Computed values

According to r²SCAN+rVV10, rhombohedral KInO2 (R-3m) has a magnetic moment of 0.00 μB per atom.

According to r²SCAN+rVV10, monoclinic SiOI2 (C2) has a highest vibration at Γ, without the longitudinal shift of 1064 cm⁻¹, a strongest Raman line between 120 and 400 cm⁻¹ of 178 cm⁻¹, a scattering efficiency of the strongest Raman line between 120 and 400 cm⁻¹ of 386.9 10⁻⁹ per cm and steradian, a scattering efficiency of all the Raman lines between 120 and 400 cm⁻¹, longitudinal ones aside of 454.7 10⁻⁹ per cm and steradian and a share of the strongest Raman line between 120 and 400 cm⁻¹ in the spectrum's area of 35 %.

According to r2SCAN meta-GGA, tetragonal Li2PbGeS4 (P4122) has an electronic permittivity of 11.90, a lowest optical vibration of 40 cm⁻¹, a highest vibration at Γ, with the longitudinal shift of 339 cm⁻¹, a largest principal refractive index of 3.65 and a mean Born charge of Ge of 5.68 e.

According to r2SCAN meta-GGA, orthorhombic KAg2As (Pmmn) has a formation energy of -0.18 eV per atom.

At the r2SCAN meta-GGA level, tetragonal Li2NiSi (P4/nmm) shows a plasma energy in r2SCAN of 5.54 eV, a resistivity at 300 K of a square wire 8 nm wide in r2SCAN of 22.5 μΩ cm, a phonon-limited resistivity at 77 K by Ziman's formula in r2SCAN of 2.17 μΩ cm, a rise of the phonon-limited resistivity with temperature at 300 K in r2SCAN of 0.39 % per K, a Drude lifetime of the electrons at 300 K in r2SCAN of 9.8 fs and a ratio of the highest to the lowest resistivity by direction in r2SCAN of 1.68.

According to DFT (PBEsol), Mg2Ir3Ge (P63/mmc) has a mean linear thermal expansion at 300 K in the full quasi-harmonic approximation by PBEsol of 11.0 10⁻⁶/K and a share of the other modes' expansion at 300 K that stiffening modes cancel, by PBEsol of 4 %.

According to a learned potential, at 300 K with vibrations, on a structure that the potential relaxed and DFT didn't, orthorhombic Ho2Yb7O10 (Cmcm) has a volume at 300 K with vibrations by a learned potential of 14.23 Å³ per atom.

At the r²SCAN+rVV10 level, the (110) surface of rock-salt PbTe (Fm-3m) shows a surface energy of 0.44 J/m².

At the r²SCAN+rVV10, averaged at 300 K level, rhombohedral silver tantalate (R-3c) shows a mean hole mass of 2.568 mₑ.

According to r2SCAN meta-GGA, AcCuO3 (Pm-3m) has a magnetic moment of 0.00 μB per atom.

According to r2SCAN meta-GGA, rhombohedral tribasic barium phosphate (R-3m) has a formation energy of -3.15 eV per atom. Experiment gives it a formation enthalpy of -998 kcal/mol (298 K).

According to a calculation of effective masses (r²SCAN on HSE06's structure, without spin-orbit coupling), rhombohedral K4BeP2 (R-3m) has a mean hole mass in r2SCAN of 4.90 mₑ, a density-of-states mass of the electrons of 0.33 mₑ, an electron mass in the lightest direction of 0.33 mₑ, an electron mass in the heaviest direction of 0.36 mₑ, an electrons' distance to the next band at their edge of 1.96 eV and a density-of-states mass of the holes of 15.50 mₑ.

At the r2SCAN meta-GGA level, cubic ScP3 (Im-3) shows a density of 2.65 g/cm³, an energy above competing phases of 289 meV/atom, a cohesive energy of 4.10 eV/atom and a states at Fermi level of 0.49 per eV per atom.

At the r2SCAN meta-GGA level, tetragonal Y2Ru2In (P4/mbm) shows a computed band gap of 0.00 eV.

According to HSE06 hybrid DFT, RbNaGe2I6 (P21) has a computed least direct gap of 3.05 eV and a computed band gap with spin-orbit coupling of 2.78 eV.

At the r²SCAN+rVV10 level, SrSbSeIF (P4/nmm) shows a density of 5.07 g/cm³, an energy above competing phases of 140 meV/atom, a cohesive energy of 3.80 eV/atom and a states at Fermi level of 0.19 per eV per atom.

According to HSE06 hybrid DFT, RbNaSn2F6 (R-3) has a computed least direct gap of 4.61 eV.

According to r2SCAN meta-GGA, cubic ScRh3H4 (Pm-3m) has a density of 8.80 g/cm³, a cohesive energy of 4.09 eV/atom and a states at Fermi level of 0.348 per eV per atom.

According to r2SCAN meta-GGA, tetragonal ScCu2Si2 (I4/mmm) has a resistivity at 300 K of a square wire 8 nm wide in r2SCAN of 34.1 μΩ cm.

According to r2SCAN meta-GGA, NiPS (P213) has a formation energy of -0.42 eV per atom.

According to r2SCAN meta-GGA, hexagonal BaLaO(BO3) (P-6m2) has a volume of 15.8 Å³ per atom.

According to r²SCAN+rVV10, rhombohedral sodium trichlorostannate (R3c) (remark: without LO-TO splitting) has a highest zone-center phonon of 253 cm⁻¹.

At the r2SCAN meta-GGA level, tetragonal Cs3GaF6 (I4/m) shows a magnetic moment of 0.00 μB per atom.

At the r²SCAN, of the electrons alone, at long wavelengths level, orthorhombic NbSbO4 (Pnna) shows a refractive index of 2.349 and a birefringence of 0.056. Experiment gives NbSbO4 (stibiocolumbite, Pna21) a refractive index of 2.44 (at 589 nm, middle principal value).